DFT results

Task: estimate the r²SCAN result for Ru incorporated on the Ir sublattice (Ru_{Ir}) (site 1 of 2) in orthorhombic TaWIr3Co3 (No. 38) (substitution level 1/12).
Answer: density of states within about 0.4 eV of the Fermi level 0.662 states/eV per atom

Task: estimate the vdW-DF-cx result for TaMoS4 (Pmma).
Answer: density of states within about 0.4 eV of the Fermi level 0.485 states/eV per atom

Q: What does r2SCAN+SOC give for a neutral vacancy on the Hf sublattice (V_{Hf}) in tetragonal SrHfIr2Al (No. 119) (supercell size: 25 atoms)?
A: The density of states within about 0.4 eV of the Fermi level is 0.450 states/eV per atom.

Task: estimate the HSE result for Hf2Ta5NbC6 (Cm) (close pair).
Answer: density of states within about 0.4 eV of the Fermi level 0.326 states/eV per atom

Q: What does r2SCAN+SOC give for tetragonal TiPt2Al (No. 123)?
A: The density of states within about 0.4 eV of the Fermi level is 0.688 states/eV per atom.

Task: estimate the r²SCAN result for orthorhombic VAsTe (No. 71).
Answer: density of states within about 0.4 eV of the Fermi level 0.474 states/eV per atom, spin polarisation near the Fermi level 42.63 % and largest spin moment on one atom 1.237 μB

Q: What does HSE give for Ta substituting for Nb in HfNbCuSi2 (C2/m) (1 in 6)?
A: The density of states within about 0.4 eV of the Fermi level is 0.194 states/eV per atom.

Task: estimate the GGA-PBEsol result for Ni incorporated on the Cu sublattice (Ni_{Cu}) in cubic Ti2CoCu (No. 225) (substitution level 1/8).
Answer: density of states within about 0.4 eV of the Fermi level 1.192 states/eV per atom

Task: estimate the vdW-DF3-opt1 result for tetragonal TiCu2Sb (No. 123).
Answer: density of states within about 0.4 eV of the Fermi level 0.497 states/eV per atom

Q: What does rev-vdW-DF2 give for a neutral Bi interstitial in Pd6AgBi (P4/mmm) (32-atom cell)?
A: The density of states within about 0.4 eV of the Fermi level is 0.589 states/eV per atom.

Task: estimate the SOGGA result for tetragonal SrMg2Rh2 (No. 139).
Answer: density of states within about 0.4 eV of the Fermi level 0.594 states/eV per atom

Q: What does r2SCAN+rVV10 give for La16SiSb11Bi4 (I-42m)?
A: The density of states within about 0.4 eV of the Fermi level is 0.319 states/eV per atom.

Q: What does HISS give for ZrTiSe4 (P2/m)?
A: The density of states within about 0.4 eV of the Fermi level is 0.018 states/eV per atom.

Q: What does GGA-PBEsol give for hexagonal GdPd2Si3 (No. 191)?
A: The density of states within about 0.4 eV of the Fermi level is 0.576 states/eV per atom, the spin polarisation near the Fermi level is -35.41 %, the shear modulus (Hill average) is 40.16 GPa, the Young's modulus (Hill average) is 109.8 GPa, the elastic constant C11 is 183.8 GPa and the elastic constant C12 is 120.5 GPa.

Q: What does r²SCAN give for Ni incorporated on the Au sublattice (Ni_{Au}) in tetragonal LaAu2ZnGa (No. 119) (substitution level 1/10)?
A: The density of states within about 0.4 eV of the Fermi level is 0.583 states/eV per atom.

Q: What does r²SCAN give for vanadium incorporated on the Hf sublattice (next to 6 C) in rhombohedral Hf4NbC4N (No. 166) (substitution level 1/16)?
A: The density of states within about 0.4 eV of the Fermi level is 0.250 states/eV per atom.

Q: What does GGA-PBEsol give for hexagonal Ti6PtTe2 (No. 189)?
A: The density of states within about 0.4 eV of the Fermi level is 0.867 states/eV per atom.

Q: What does r²SCAN give for a neutral Ta vacancy (site 1 of 2) in Ta3NbCo12 (P-6m2) (48-atom cell)?
A: The density of states within about 0.4 eV of the Fermi level is 0.696 states/eV per atom, the spin polarisation near the Fermi level is -54.82 %, the net spin moment of the cell is 29.22 μB and the largest spin moment on one atom is 1.520 μB.

Task: estimate the revTPSS result for Ga incorporated on the Ru sublattice (Ga_{Ru}) in hexagonal Ru2B3 (No. 194) (25% Ga doping).
Answer: density of states within about 0.4 eV of the Fermi level 0.443 states/eV per atom

Q: What does GGA-PBEsol give for Cu incorporated on the Au sublattice (Cu_{Au}) (site 1 of 2) in hexagonal AuAg2 (No. 189) (substitution level 1/9)?
A: The density of states within about 0.4 eV of the Fermi level is 0.276 states/eV per atom.

Task: estimate the r²SCAN result for orthorhombic V5PtC2 (No. 71).
Answer: density of states within about 0.4 eV of the Fermi level 0.836 states/eV per atom, shear modulus (Hill average) 65.33 GPa, Young's modulus (Hill average) 180.6 GPa, Poisson's ratio (Hill average) 0.382, longitudinal speed of sound in a polycrystal 6.299 km/s and transverse speed of sound in a polycrystal 2.755 km/s

Q: What does AM05 give for a neutral Pd vacancy (next to 2 Ca, 2 Nb and 8 Pd) in CaNbPd6 (P4/mmm) (32-atom cell) (remark: doubtful)?
A: The density of states within about 0.4 eV of the Fermi level is 0.418 states/eV per atom.

Task: estimate the GGA-PBEsol result for Hf3Pd3Zn2 (P63/mcm) (remark: doubtful: the average over energy may be far from the value at the Fermi level itself, and can even change the other way).
Answer: density of states within about 0.4 eV of the Fermi level 0.636 states/eV per atom

Task: estimate the GGA-PBEsol result for Au2Ag (I4/mmm).
Answer: density of states within about 0.4 eV of the Fermi level 0.269 states/eV per atom

Task: estimate the r²SCAN result for Cr2CoC (Pnma).
Answer: density of states within about 0.4 eV of the Fermi level 0.903 states/eV per atom

Q: What does HSE give for a neutral vacancy on the Cu sublattice (V_{Cu}) in orthorhombic La3Cu (No. 44) (supercell size: 36 atoms)?
A: The density of states within about 0.4 eV of the Fermi level is 0.912 states/eV per atom.

Task: estimate the HSE result for In incorporated on the Ge sublattice (In_{Ge}) (5-fold site) in tetragonal LaCoGe3 (No. 107) (substitution level 1/15).
Answer: density of states within about 0.4 eV of the Fermi level 0.278 states/eV per atom

Q: What does BEEF-vdW give for Au incorporated on the Pd sublattice (Au_{Pd}) (site 1 of 2) in tetragonal MgPd2Cu (No. 139) (substitution level 1/16)?
A: The density of states within about 0.4 eV of the Fermi level is 0.251 states/eV per atom.

Task: estimate the HSE result for Mn incorporated on the Ti sublattice (Mn_{Ti}) in anti-CdI2-type Ti2O (No. 164) (substitution level 1/18).
Answer: density of states within about 0.4 eV of the Fermi level 0.225 states/eV per atom, spin polarisation near the Fermi level 8.30 %, net spin moment of the cell 4.481 μB and largest spin moment on one atom 4.091 μB

Task: estimate the HSE12s result for a neutral Ga-on-La antisite defect (Ga_{La}) in tetragonal LaCu2GaGe (No. 107) (supercell size: 25 atoms).
Answer: density of states within about 0.4 eV of the Fermi level 0.302 states/eV per atom

Q: What does MS-PBEl give for LiNi2Si (Fm-3m)?
A: The density of states within about 0.4 eV of the Fermi level is 0.550 states/eV per atom.

Q: What does WC give for Zr3AgZn2 (P4/mmm)?
A: The density of states within about 0.4 eV of the Fermi level is 0.875 states/eV per atom.